Ag2HgSiTeSe3 (Pmn21) by GGA-PBEsol => density 6.400 g/cm³, mean distance to the nearest neighbour 2.448 Å, lattice constant a 8.177 Å, lattice constant b 7.248 Å, lattice constant c 7.082 Å, mean distance from Te to its 4 nearest neighbours 2.691 Å
Ag$_2$NaO$_6$Pd$_3$ (P2/m) by r²SCAN => density 6.729 g/cm³, mean distance to the nearest neighbour 2.035 Å, lattice constant a 4.378 Å, lattice constant b 5.487 Å, lattice constant c 6.925 Å, β of the conventional cell 104.0 °
AgO$_4$PSr (I-4) by r²SCAN => density 3.907 g/cm³, mean distance to the nearest neighbour 1.784 Å, lattice constant a 5.684 Å, lattice constant c 7.642 Å, mean distance from the Sr site to its 4 nearest neighbours 2.418 Å
HSbSi (P3m1) by r2SCAN+D3(BJ) => density 3.609 g/cm³, mean distance to the nearest neighbour 1.853 Å, lattice constant a 3.985 Å, mean distance from the Sb site to its 3 nearest neighbours 2.585 Å
LiSbSr (P-6m2) by HSE => density 4.175 g/cm³, mean distance to the nearest neighbour 2.976 Å, lattice constant a 4.677 Å, lattice constant c 4.542 Å, mean distance from the Sb site to its 3 nearest neighbours 2.700 Å
HfZrSn2Se8 (P-1) by r2SCAN+D3(BJ) => density 6.043 g/cm³, mean distance to the nearest neighbour 2.682 Å, lattice constant a 7.225 Å, lattice constant b 7.360 Å, lattice constant c 7.571 Å, mean distance from Zr to its 6 nearest neighbours 2.704 Å
Cu3AsSe3S (R3m) by r²SCAN => density 5.387 g/cm³, mean distance to the nearest neighbour 2.317 Å, lattice constant a 7.776 Å, lattice constant c 9.439 Å, mean distance from S to its 4 nearest neighbours 2.281 Å, mean distance from Se to its 4 nearest neighbours 2.408 Å
HfO$_4$Pb (Cmmm) by r²SCAN => density 9.396 g/cm³, mean distance to the nearest neighbour 2.094 Å, lattice constant a 6.948 Å, lattice constant b 6.973 Å, lattice constant c 3.281 Å, mean distance from the Pb site to its 6 nearest neighbours 2.170 Å